Calculated properties

- rock-salt SnSe, ε_[001] = +0.75%, uniaxial: DFT (PBE) strain energy 0.569 meV atom⁻¹, uniaxial stress (tension positive) 0.863 GPa
- HgZnS2 [P63mc], +4.5% shear strain between [1-100] and [0001]: PET-MAD-S 1.6 (machine-learned potential) strain energy 2.620 meV atom⁻¹, shear stress τ 0.806 GPa
- NaH [Fm-3m], -1% biaxial strain in the (001) plane: SCAN strain energy 0.644 meV atom⁻¹, average of the two in-plane principal stresses (tension taken as positive) -0.605 GPa
- cubic perovskite SrTiO$_{3}$, +4.5% equibiaxial strain in (001): PET-OMAD-S (machine-learned potential) strain energy 48.18 meV atom⁻¹, average of the two in-plane principal stresses (tension taken as positive) 13.43 GPa